DFT results

Formula; Symmetry; Theory; Average volume per atom [Å³ per atom]
TaMoC2; P-6m2; DFT (LDA); 11